Computed values

formula & symmetry & case & method & remark & ΔEf [eV] \\
\hline
Nb7V & I4/mmm & neutral Nb vacancy (next to 12 Nb and 2 V), 32-atom cell, V-rich & HSE06 & doubtful: it includes the strain energy of another functional's geometry & 3.10 \\
HfNbSn2S8 & - & neutral Hf-on-Sn antisite (site 1 of 2) in a sheet, 36-atom simulation cell, with respect to the elemental phases & PBEsol & - & -3.28 \\
Zr3PtNi2Zn3 & No. 157 & neutral Ni-on-Zr antisite, 27-atom simulation cell, with respect to the elemental phases & MACE-MPA-0 (machine-learned potential) & - & 1.98 \\
Li4SSe & P4/mmm & neutral Se-on-S antisite, 48-atom cell, from the pure elements & PBEsol & - & 0.30 \\
Cs3As2Cl9 & No. 164 & neutral missing Cs atom (site 1 of 2), 28-atom simulation cell, with respect to the elemental phases & PET-OMat-S (machine-learned potential) & - & 4.34 \\
Nb5GaSn2 & No. 15 & neutral Sn-on-Ga antisite, 32-atom simulation cell, with respect to the elemental phases & r2SCAN & - & 1.01 \\
Na16Ba6N & No. 229 & neutral H interstitial, 46-atom simulation cell, with respect to the elemental phases & HSE06 & doubtful: it includes the strain energy of another functional's geometry & -0.79 \\
ZrTi2SiO8 & Cmmm & neutral Si vacancy, 48-atom cell, from the pure elements & PBEsol & - & 13.21 \\
InGa3Se3S & No. 160 & neutral missing Ga atom (next to 1 In and 3 Se), 32-atom simulation cell, with respect to the elemental phases & r2SCAN+rVV10 & - & 2.63 \\
NbPdGe & No. 189 & neutral Ge-on-Pd antisite, 27-atom simulation cell, with respect to the elemental phases & r2SCAN & - & 1.51 \\
BiGaSe3 & No. 2 & neutral missing Se atom (next to 3 Bi), 30-atom simulation cell, with respect to the elemental phases & LDA & doubtful: it includes the strain energy of another functional's geometry & 1.14 \\
Nb6InS8 & P3 & neutral In-on-S antisite (site 4 of 4), 30-atom cell, from the pure elements & PBEsol & - & 3.48 \\
Sc3Fe7Ga2 & No. 12 & neutral missing Sc atom (20-fold site), 36-atom simulation cell, with respect to the elemental phases & MACE-MPA-0 (machine-learned potential) & - & 2.82 \\
Hf2TiNi4Si4 & No. 71 & neutral missing Hf atom, 33-atom simulation cell, with respect to the elemental phases & HSE06 & doubtful: it includes the strain energy of another functional's geometry & 4.73 \\
MgAuCu2 & P4/mmm & neutral Mg vacancy, 32-atom cell, from the pure elements & HSE06 & doubtful: it includes the strain energy of another functional's geometry & 1.55 \\
CsScHgF6 & No. 149 & neutral H interstitial, 27-atom simulation cell, with respect to the elemental phases & HSE06 & - & 0.52 \\
La2PdAs & Cmcm & neutral Pd vacancy, 32-atom cell, from the pure elements & PET-OMat-S (machine-learned potential) & - & 1.81 \\
InGa3P2As2 & No. 25 & neutral missing P atom (next to 2 Ga and 2 In), 32-atom simulation cell, with respect to the elemental phases & PBEsol+D3 & doubtful: it includes the strain energy of another functional's geometry & 2.86 \\
NaIrS2 & P-3m1 & neutral Li interstitial, 36-atom cell, from the pure elements & vdW-DF & doubtful: it includes the strain energy of another functional's geometry & 0.98 \\
wurtz-stannite Cu2MnSiS4 & - & neutral Si-on-Cu antisite, 32-atom simulation cell, with respect to the elemental phases & MS-PBEl & doubtful: it includes the strain energy of another functional's geometry & 2.54 \\
Au2SnSb2 & R-3m & neutral Au vacancy, 35-atom cell, from the pure elements & HSE06 & doubtful: it includes the strain energy of another functional's geometry & 0.53 \\
Pd3AgCu2 & No. 123 & neutral missing Cu atom, 24-atom simulation cell, with respect to the elemental phases & HSE06 & doubtful: it includes the strain energy of another functional's geometry & 1.54 \\
Ta2RuSi2 & No. 12 & neutral missing Ta atom, 30-atom simulation cell, with respect to the elemental phases & BEEF-vdW & - & 2.67 \\
YPt4GaAl2 & No. 166 & neutral missing Ga atom, 32-atom simulation cell, with respect to the elemental phases & SevenNet-0 (machine-learned potential) & - & 0.96 \\